First-principles data

HLE16 predicts that Mg6HfO8 (Fm-3m) (remark: doubtful) has a hole mass (harmonic mean over directions) of 2.518 m_e. r2SCAN predicts that RhGaS (#31) (ε_[010] = -2%, uniaxial) (remark: without LO-TO splitting) has a highest zone-center phonon of 406 cm⁻¹.